Compound	Symmetry	Method	Result
TiTaSi	Fddd	r²SCAN	EFG V$_{zz}$ (Ti) 1.85 ×10²¹ V/m²; EFG asymmetry parameter η at the Ti site 0.18; magnitude of e²qQ/h at the Ti site 11.1 MHz; position of the highest-frequency peak in the titanium NQR spectrum 2.36 MHz; EFG V$_{zz}$ (Ta) 4.62 ×10²¹ V/m²; EFG asymmetry parameter η at the Ta site 0.88
Ga$_{3}$SiV$_{12}$	Pmmm	r²SCAN	EFG V$_{zz}$ (Si) -0.80 ×10²¹ V/m²; EFG asymmetry parameter η at the Si site 0.73
Mo$_{2}$Ni$_{6}$P$_{3}$	Pmmn	r²SCAN	EFG V$_{zz}$ (Mo) -5.59 ×10²¹ V/m²; EFG asymmetry parameter η at the Mo site 0.36; magnitude of e²qQ/h at the Mo site 2.98 MHz; position of the highest-frequency peak in the molybdenum NQR spectrum 0.871 MHz
CsNpBr4	Cmcm	r2SCAN+U	EFG V$_{zz}$ (Cs) 4.72 ×10²¹ V/m²; EFG asymmetry parameter η at the Cs site 0.74; magnitude of e²qQ/h at the Cs site 0.391 MHz; position of the highest-frequency peak in the cesium NQR spectrum 0.079 MHz